Simulation summary

Compound, Space group, System, Theory, Remark, Base-10 logarithm of the number of vacancies per host atom needed to bind half of the fluorine atoms at 100 °C, Base-10 logarithm of the number of vacancies per host atom needed to bind half of the fluorine atoms at 400 °C, Base-10 logarithm of the number of vacancies per host atom needed to bind half of the fluorine atoms at 800 °C
HfB₂ (hafnium diboride), "P6/mmm, No. 191", "bound F–vacancy pair, with the vacancy on the Hf site,", PBEsol on rescaled r2SCAN geometries, not checked against measurements, -45.5, -25.9, -16.8